* Sr2Ir4AlSi3 (001) (space group P-4m2), terminated by a half layer of Sr, with Si beneath: r²SCAN work function 1.62 eV
* Ba2IrO4 (001) (space group I4/mmm), O-terminated, with Ba beneath: r²SCAN work function 1.92 eV
* YIrAl (space group Pnma), (001) surface, ending in Y over Ir: r²SCAN work function 3.03 eV
* MnB4 (100) (space group Pnnm), terminated by a half layer of Mn, with B beneath: r²SCAN work function 4.82 eV